crystal & system & functional & remark & average bond length of surface Cl bonded to 1 cation [Å] & mean net atomic charge from Bader analysis for surface chlorine bound to 1 cation [e] & ⟨d$_M$–Cl⟩ for surface μ_2-Cl [Å] & average Bader charge of 2-fold coordinated surface Cl [e] & ⟨d$_M$–Cl⟩ for surface μ_3-Cl [Å] & average Bader charge of 3-fold coordinated surface Cl [e] \\
\hline
freestanding (111)-oriented cubic fluorite CeO$_2$ (Fm-3m) film 5 cation layers thick & 3 HCl(ads) per side per cell, cell area 51 Å² & r2SCAN+rVV10 & not checked against measurements & 2.66 & -0.63 & 2.97 & -0.65 & 2.90 & -0.65 \\